First-principles data

Crystal; Space group; Case; Method; Remark; Result
orthorhombic lanthanum rhodate; -; La-site Sr, dopant: Sr, 25%; optB88-vdW; doubtful; "M_tot per cell 0.000 Bohr magnetons; maximum local spin moment 0.000 Bohr magnetons"
InGa2Al2P5; Imm2; -; SevenNet-0+D3(BJ) (machine-learned potential); -; Debye temperature derived from elastic moduli 335.5 K
SnGeS2Se2; -; sheet; GGA-PBE; doubtful; ionization potential 5.86 eV
In2GaB3N3P3; P31m; neutral P interstitial, 36-atom host supercell, chemical potentials taken from the elemental phases; r²SCAN; doubtful: it includes the strain energy of another functional's geometry; formation energy E_f 4.28 eV
LiCrS2; C2/m; Cr-site Pb, substitution level 1/8; GGA-PBEsol; -; "a-axis lattice constant 5.988 angstrom; unit-cell edge length b 3.513 angstrom; cell parameter along the c axis 5.976 angstrom; ⟨d⟩ from the doped site to its 6 NNs 2.632 angstrom; ΔV/V (per-atom volumes) 5.354 %"
rhombohedral bismuth selenide; R-3m; sheet, 3 layers thick; optB88-vdW; -; ionization potential 5.75 eV
platinum disulfide; P-3m1; sheet, 2 layers thick; LDA; -; harmonic mean of the directional hole effective masses 0.524 m_0
orthorhombic platinum silicide; Pnma; (100) surface plane, 8.4 Å thick film; optB88-vdW; doubtful; average DOS within approximately ±0.2 eV of the Fermi level 0.337 states/eV per atom